First-principles data

AM05 gives body-centered cubic elemental silver a density of electronic states g(E) within roughly 0.2 eV on either side of the Fermi level of 0.277 states/eV per atom and an average v_F of 13.94 10⁵ m/s.
r2SCAN+D3(BJ) gives Al2Te2S3 (C2/m) a computed direct gap E_g,dir of 1.139 eV.
PBEsol gives K3NaAg2SbBi (Pm) (ordered, space group Pm, 52% unlike pairs) (remark: doubtful: a label or description may not fit the structure that was computed) an energy relative to the Pm ordering with 48% unlike pairs of 1.937 meV atom⁻¹.
PET-OMat-S (machine-learned potential) predicts that MnFeGe2 (P4/mmm) has an average volume per atom of 12.3 Å³/atom.